Simulation summary

formula  symmetry  system  method  remark  result
hcp Cs  -  r²SCAN geometry  LAK  -  a-axis ρ₀λ figure of merit in the constant-mean-free-path approximation 32.0 ×10⁻¹⁶ Ω m²; ρ₀λ product along c (constant mean free path approximation) 31.7 ×10⁻¹⁶ Ω m²; ρ_0λ from the directionally averaged conductivity in the constant-mean-free-path approximation 31.9 ×10⁻¹⁶ Ω m²
LuSi  Cmcm, no. 63  -  r²SCAN  not checked against measurements  specific Sharvin conductance, (111) plane 0.572 ×10¹⁵ S/m²; mean ballistic G/A, averaged over all planes 0.469 ×10¹⁵ S/m²
Si0.5Ge0.5(100)-(2×1), with one H on each dimer atom  -  etch step (*GeH)(*Si)2SiF + HF(g) → (*Si)2SiF2 + *GeH2 (HF breaking the Si-Ge dimer bond), at the Si that starts bonded to F at 1.62, Si at 2.35, Si at 2.36 and Ge at 2.46 Å, whose 2.46 Å bond breaks, 1.22 nm² cell  transition-state theory on RPBE//r2SCAN+rVV10  r2SCAN+rVV10 missed its lab check on barriers; one random arrangement of the alloy  base-10 logarithm of the reaction rate in s⁻¹ per unoccupied site, starting from the gaseous reactant at 1 Torr and 25 °C -18.4; base-10 logarithm of the reaction rate in s⁻¹ per unoccupied site, starting from the gaseous reactant at 1 Torr and 250 °C -9.1; base-10 logarithm of the reaction rate in s⁻¹ per unoccupied site, starting from the gaseous reactant at 1 Torr and 600 °C -4.1
Al6Re  Cmcm  (110) top surface, current along [1-10], single crystal with fully diffuse surfaces  r2SCAN + a Boltzmann size-effect model  not checked against measurements; its bulk resistivity comes from a calculation that missed its lab check  295 K resistivity of a 5 nm-thick film 102 μΩ-cm; 295 K resistivity of a 10 nm-thick film 83.8 μΩ-cm; 295 K resistivity of a 20 nm-thick film 74.4 μΩ-cm
HCl-assisted oxidation by H₂O₂ in water of the Si-Ge bond in a Si(GeH₃)(OH)₂-GeH₃ cluster representing SiGe  -  microsolvated by 3 additional waters, 1 M etchant with its components preassociated, oxidation via a stepwise route  PBE0-D3(BJ)/SMD//B3LYP-D4  this method missed its lab check; the change with temperature is unreliable; ωB97M-V's barriers for Ge and SiGe are far above those from measured etch rates  base-10 logarithm of the per-bond Eyring rate in s⁻¹ at 80 °C and a pre-associated etchant concentration of 1 mol L⁻¹ -0.4
three-layer MoS₂/WS₂/MoS₂ van der Waals heterostructure with the bottom-to-top stacking sequence AbA CaC AbA  -  stacking listed bottom to top, anions in uppercase, layers strained to a common in-plane lattice constant  DFT-LDA  not checked against measurements  energy of the valence band top measured from the vacuum level above -5.472 eV; CBM energy referenced to the top-surface vacuum level -4.459 eV
bare α-Al2O3(0001)  -  ordered monolayer of the alcohol C4H10O (R-OH → RO* + H*, R = butyl, H* on a surface anion)  optB88-vdW on rev-vdW-DF2 geometries  this kind of calculation missed its lab check; at one density or more, protons moved, so the layer isn't quite the equation's product; at one density or more, a surface atom has sunk, which raises the work function, and another form may be as low  coverage Γ of lowest E per molecule (tested at 2.56, 3.41 and 5.11) 2.56 molecules/nm²
a-InGaZnO₄ (cooling rate 3 K/ps)  -  O atom (bonded to 2 Ga and 2 Zn; 2.49 Å from the defect) at an O vacancy holding one H (charge -1; as H on metal; the missing O was bonded to 2 Ga and 1 Zn; nearest metals Ga at 1.6 Å, Zn at 1.7 Å, Ga at 2.1 Å, Ga at 3.1 Å and Zn at 3.5 Å)  LAK on r2SCAN geometries  such values missed their lab check; a learned potential made the glass; it may ionize in a larger cell; metals trap two of the electrons, and in HSE06 such forms are almost never as stable as charge +1  ¹⁷O quadrupolar coupling constant C_Q 3.58 MHz
bare tungsten(110)  -  reaction MoCl5 → MoCl4* + Cl* at a full inhibitor layer of 1,2,4-triazole (bound by triazole → C2H3N3*; 2.7 per nm²), in-plane cell area 1.48 nm², pressure of the gas 10 Pa  transition-state theory on rev-vdW-DF2//r2SCAN+rVV10  not checked against measurements; an unconfirmed saddle; the inhibitors move aside, over an unknown barrier; with estimated vibrations  log10(k_rev/s⁻¹) at 400 °C 10.5; log10 of the reaction probability per impingement at T = 400 °C 0.0
single Mo atom on freestanding 1H-TaS₂ monolayer with one S vacancy in the top S layer  -  -  rev-vdW-DF2  not checked against measurements; a trap on the path costs more to leave; from below, a trap on the path costs more to leave  energy barrier for penetration through the sheet from above, measured from the landing site 2.01 eV; through-layer migration barrier for an atom landing on the lower face, relative to its landing site 1.83 eV
a-HfO₂ (6.7 OH/nm²)  -  N atom (bonded to 2 C and Hf, and to Hf of the surface) of intact adsorbed HfCp(NMe2)3, areal coverage of 0.84 per square nanometer  r2SCAN+rVV10  one small patch, and a learned potential made the glass; at best metastable, as a reacted form is lower; a bond of the surface opens  d_min(N–C) 1.47 Å; longest N-C bond distance 1.48 Å; nitrogen–hafnium bond length 2.30 Å; r(N_ads–Hf_surf) 2.33 Å; z coordinate relative to the highest non-hydrogen atom of the slab without adsorbate 0.8 Å
gaseous ZrCl(OH)3  -  name: chlorotrihydroxozirconium  binary-encounter-Bethe (BEB) theory on Hartree-Fock orbitals with an ωB97M-V threshold  not checked against measurements; Hartree-Fock's electronic state may differ from DFT's  total electron-impact ionization cross section at the peak 12.2 Å²; energy of the electron-impact ionisation cross-section maximum 84 eV
TiN (100), bare  -  reaction Mo(PhEt)2 → C16H19Mo* + H* (by C-H scission, on the surface's metal atoms; Mo(PhEt)2 = bis(ethylbenzene)molybdenum) at a full inhibitor layer of trimethoxy(propyl)silane (bound by Si(nPr)(OMe)3 → SiC5H13O2* + CH3O*; 1.7 per nm²), in-plane cell area 1.78 nm², pressure of the gas 10 Pa  transition-state theory on r2SCAN+rVV10  not checked against measurements; an unconfirmed saddle; with estimated vibrations  log10(A / s⁻¹) for the reaction from the adsorbed state at 250 °C 12.8; decadic logarithm of the rate coefficient in s⁻¹ for reaction out of the adsorbed state at 250 °C -6.7
low quartz (SiO₂)  -  gallium-nitrogen pair (Ga_Si–N_O), charge -1, spin 1/2, about C1 symmetry, nucleus: Si with 3 O at 1.62 to 1.63 Å and 1 N at 1.69 Å, 1.69 Å from the atom with the most spin  PBEsol on HSE06 geometries  -  Voronoi atomic spin population ρ 0.019 electrons
SiH2F2 adsorbed on Co/Si-terminated CoSi(100)  -  -  rev-vdW-DF2  some starts fell apart, so it may be short-lived  closest Si(ads)–Co(surf) contact 2.27 Å; closest H(ads)–Co(surf) contact 1.51 Å; largest F-Si bond length inside the adsorbate 1.62 Å; largest Si-H bond length inside the adsorbate 1.83 Å
bare ruthenium(0001)  -  (cyclopentadienyl)tris(dimethylamido)hafnium adsorbed on a full inhibitor layer of 1-hexyne (bound by BuCCH → C6H9* + ½ H2; 6.3 per nm²), A = 1.57 nm² per cell  r2SCAN+rVV10  not checked against measurements  E_ads of the molecule (negative = bound) -0.63 eV
CH₃CHOH on Rh(111)  -  -  optB88-vdW//rev-vdW-DF2  the same calculation in rev-vdW-DF2 missed its lab check  formation energy E_f with respect to gaseous CH₄, H₂O and H₂ 1.25 eV
gas-phase formation of a rearranged CF₃CH₂⁺ ion via e⁻ + CF₃CH₂OCF₂CHF₂ → CHF₂CF₂O + CF₃CH₂⁺ + 2e⁻  -  parent molecule: 1,1,2,2-tetrafluoroethyl 2,2,2-trifluoroethyl ether  r2SCAN-D4//ωB97X-D3(BJ)  -  reaction threshold energy from thermochemistry at 0 K 12.54 eV
gas-phase reaction AlBr3 + H2O → AlBr2(OH) + HBr  -  -  transition-state theory on ωB97M(2)//PBE0-D3(BJ)  not checked against measurements; the saddle lies below the separated products; the reactants first form a complex; the barrier from the reactants' complex may be much higher  decadic logarithm of the rate per molecule (s⁻¹) at T = 200 °C with 100 Pa of the co-reactant 4.3; decadic logarithm of the rate per molecule (s⁻¹) at T = 300 °C with 100 Pa of the co-reactant 4.2; decadic logarithm of the rate per molecule (s⁻¹) at T = 400 °C with 100 Pa of the co-reactant 4.2
thermal NiAl ALD (starting surface: Al/Ni-terminated NiAl(110), dose order: Ni(acac)2, Al(CH₃)₃, H₂)  -  doses: 10 Pa for 2 s then 100 Pa for 10 s then 100 Pa for 10 s, with 5 s purges, acac: acetylacetonate  a mean-field microkinetic model on optB88-vdW//rev-vdW-DF2 (worse than guessing on published processes)  this model missed its lab check; the model has no sink for the precursor's carbon, so any that stays limits growth; saturation is unsure, as dense layers rebuild the surface; no growth of NiAl, with solid C favoured; that may be false, as this functional puts deposition too far uphill; not yet steady  net Al GPC at 200 °C 0.00 atoms/nm²; net Ni GPC at 200 °C 0.11 atoms/nm²
InF₃(011̄2) surface  -  reaction In* + F* + Ga(NMe2)3(g) → In(NMe2)* + GaF(NMe2)2(g) at a top In atom (originally bonded to 6 F), surface area of 1.17 nm² per cell  HSE06-D3(BJ)//r2SCAN+rVV10  not checked against measurements  ligand uptake energy (negative = exothermic) -0.47 eV
Al atom occupying an Ta site in amorphous Cu₅₀Ta₅₀  -  site average  RPBE on r2SCAN geometries  not checked against measurements; a learned potential made the glass; only 2 sites gave a value; sites were chosen for an easy hop of the host's atom  binding energy to a neighboring Ta vacancy (positive = attractive) 0.02 eV; jump barrier into an adjacent tantalum vacancy 0.27 eV
bare Cu(111)  -  reaction Hf(NMe2)4 → Hf(NMe2)3* + NMe2* (Hf(NMe2)4 = tetrakis(dimethylamido)hafnium) at a full inhibitor layer of thiophene (bound by thiophene → C4H3S* + ½ H2; 4.7 per nm²), less one molecule per cell,, 1.48 nm² cell  optB88-vdW//r2SCAN+rVV10  not checked against measurements; a surface atom is drawn up, over an unknown barrier; the inhibitors move aside, over an unknown barrier  ΔE_rxn (separated reactants → adsorbed products) 0.72 eV
gas-phase dissociative ionization e⁻ + dmae → (CH3)2NCH2CH2⁺ (rearranged) + O + 2 e⁻  -  parent molecule: 2-dimethylaminoethoxyl radical  CCSD(T)//ωB97X-D3(BJ)  not checked against measurements  reaction threshold energy from thermochemistry at 0 K 8.59 eV